DFT results

DFT-HSE06 gives a (100)-oriented surface of InGa₂P₂Sb (No. 44) (8.1 Å film) an E_vac − E_VBM of 5.14 eV.
DFT-PBEsol predicts that the point defect Va_P[0] (8-fold site) in ordered Rb₁.₅K₀.₅CuP (No. 6) (32-atom cell, from the pure elements) (remark: doubtful) has an energy of formation of 3.46 eV.
DFT-r2SCAN gives the point defect Mn_Se (3-fold site) in Bi₂Se₃O₁₀ (No. 15) (1 in 6) a total magnetization of the cell of 3 μ_B and a largest on-site spin moment of 2.490 μ_B.
GAM gives the point defect Va_Cd[0] (site 5 of 5) in PbCd₅S₂Se₄ (No. 8) (36-atom cell, from the pure elements) (remark: doubtful: it includes the strain energy of another functional's geometry) an energy of formation of 2.24 eV.